Computed values

Crystal  Space group  System  Theory  Remark  E_f [eV per atom]  expt.
B4N3P  #44  -  LDA  -  -0.66  -
Sr2SnTiO6  #25  -  r2SCAN  -  -2.98  -
CdHgSe2  #123  P4/mmm symmetry prior to optimization  r2SCAN  -  -0.37  -
Ag6InSn  P4/mmm  -  PBE  -  -0.02  -
V2Bi2Al2O9  #55  -  PBE+U  -  -2.55  -
In2GaSbAs2  #44  -  PBE+D3(BJ)  doubtful: it includes the strain energy of another functional's geometry  -0.16  -
rock-salt NbC  #225  -  PBEsol  -  -0.64  formation enthalpy -33.7 kcal/mol (B1, 298 K)
InGa2BP4  #156  P3m1 site ordering, fraction of unlike pairs = 10%  PBEsol  doubtful: it includes the strain energy of another functional's geometry  -0.10  -
Cs4HgP2  #166  -  r2SCAN  doubtful: it includes the strain energy of another functional's geometry  -0.49  -
Cs3FBr2  #187  -  PBE  -  -2.05  -
Ga4AsSb3  #38  -  r2SCAN+SOC  doubtful: it includes the strain energy of another functional's geometry  -0.26  -
Al2AsSb  #156  -  PET-MAD-S 1.6 (machine-learned potential)  -  -0.39  -